Simulation summary

[r2SCAN+rVV10] BaYAgTe2Se (space group No. 63), at 600 K: median free path (heat carriers) = 14 nm, median speed (heat carriers) = 1.8 km/s, median lifetime (heat carriers) = 7.5 ps